Compound	Symmetry	System	Functional	Remark	Result	expt.
RbLiPbCl6	P312	-	PET-MAD-S 1.6 (machine-learned potential)	without LO-TO splitting	maximum zone-center phonon frequency (no LO-TO splitting) 287 cm-1	-
Sn₂GeSi	I4̄2d	-	HSE06	-	V/N 28 Å3/atom	-
La₄Fe₃CoSn₄N₄	I4̄2m	-	PBEsol+DMFT	-	largest screened d-shell local moment in the paramagnetic phase 2.061 μB; largest instantaneous d-electron local moment 2.420 μB	-
Cu₂ZnSiS₄	Pmn2₁	O_S (site 2 of 3), substitution level 1/16	r2SCAN+D4	-	calculated widest DOS gap near the Fermi level E_F 1.685 eV; calculated occupied-unoccupied gap 1.685 eV	undoped Cu2ZnSiS4 (orthorhombic, wurtzite-derived, Pmn21): band gap 3.25 eV
BaCa₃Pd	Pm3̄m	Bᵢ[0], simulation box of 40 atoms	r2SCAN+SOC	-	average DOS within approximately ±0.4 eV of the Fermi level 0.842 states/eV per atom	-
Ti2InAl	P4/mmm	-	r2SCAN	-	unit cell dimension a 2.895 Å; c 8.352 Å	-
Pd₃Sn₂S₂	I2₁3	Bi_Sn, substitution level 1/8	PBEsol	-	energy of substitution 0.2 eV	-
Sc₅SeS₅	P1̄	-	r2SCAN	-	average DOS within approximately ±0.4 eV of the Fermi level 0.376 states/eV per atom	-
SrS₃	Aea2	(100) facet, d_slab = 16.9 Å	HSE06	-	electron affinity χ 2.9 eV	-
RuPtAl₂	P4/mmm	Vac_Al[0], 32-atom supercell, referenced to the pure elements	r2SCAN+SOC	doubtful: it includes the strain energy of another functional's geometry	defect formation enthalpy ΔH_f 2.8 eV	-
HfPdNiAl	P6₃mc	Vac_Ni[0], simulation box of 32 atoms	PBEsol	-	average DOS within approximately ±0.4 eV of the Fermi level 0.565 states/eV per atom	-
In₂GaAs₂Sb	I4̄m2	(100) facet, d_slab = 10.7 Å	PBEsol	-	IP 4.6 eV	-